First-principles data

| Crystal | Symmetry | System | Functional | Remark | Result |
|---|---|---|---|---|---|
| LaSi₂Al₂ | #139 | - | GGA-PBEsol | - | electronic DOS in a window of about ±0.2 eV centered on the Fermi energy 0.532 states/eV per atom; direction-averaged ωp 5.661 eV; basal-plane Drude plasma energy ħω_p 4.731 eV; unscreened plasma frequency along c 7.168 eV; orientationally averaged ρλ figure of merit 10.52 10⁻¹⁶ Ω m²; ρ0λ within the basal plane 14.72 10⁻¹⁶ Ω m² |
| dititanium nitride | #162 | - | PET-OMat-S (machine-learned potential) | - | G_VRH 103.6 GPa; Young's modulus E in the Hill approximation 262.7 GPa; single-crystal elastic constant C11 333.6 GPa; single-crystal elastic constant C12 117.8 GPa; single-crystal elastic constant C13 112.6 GPa; single-crystal elastic constant C33 346.6 GPa |
| CuCdGaSe₃ | #8 | - | B3LYP | - | calculated Eg 1.1 eV |
| CsKZnSiTe₄ | #23 | - | GGA-PBEsol | doubtful | average electronic part of the relative permittivity 6.992; mean long-wavelength refractive index 2.644 |
| Cs₄K₂Rb₂SeS₃ | #42 | - | r²SCAN | - | highest zone-center phonon frequency of the computed cell 167.7 1/cm; energy relative to the composition-weighted average of Cs₂KRbS₂ and Cs₂KRbSe₂ in their P-4m2 forms 1.631 meV per atom |
| LiIn2PS2 | I-4m2 | - | r²SCAN | - | harmonic average of the effective mass of holes over crystal directions 0.430 m_e |
| Mg₃ZnO₄ | #221 | -3% strain applied along the [111] axis | WC | - | elastic strain energy 8.260 meV per atom; uniaxial tensile stress (negative in compression) -9.185 GPa |
| TiTaGaC | #164 | (0001) biaxial strain, ε = -3% | HSE06 | - | electronic DOS in a window of about ±0.2 eV centered on the Fermi energy 0.202 states/eV per atom; elastic strain energy 34.54 meV per atom; average in-plane normal stress (+ tensile, − compressive) -14.13 GPa |
| Sr₂CuAgF₈ | #69 | - | SOGGA | - | net magnetic moment μ 0.0 μB per atom |
| TlCdInI5Br | P1 | - | optB88-vdW | - | calculated Eg 1.3 eV |
| Rb₃LaCl₆ | #12 | - | r²SCAN | - | ΔHf -2.5 eV atom⁻¹ |
| In2Ga3As4Sb | R3m | -2% biaxial strain in the (0001) plane | GGA-PBEsol | without LO-TO splitting | highest-frequency Γ mode without LO–TO splitting 251 1/cm |
| CdZn₃SeTe₃ | #38 | - | PBEsol+D3(BJ) | - | ΔHf -0.4 eV atom⁻¹ |
| LaAuPdIn | #160 | - | GGA-PBEsol | - | ΔHf -0.7 eV atom⁻¹ |
| SrAgBr₆ | #2 | - | LDA | - | electronic DOS in a window of about ±0.4 eV centered on the Fermi energy 0.394 states/eV per atom |
| MnRhPtAu | #47 | - | LDA (VWN) | - | net magnetic moment μ 0.0 μB per atom |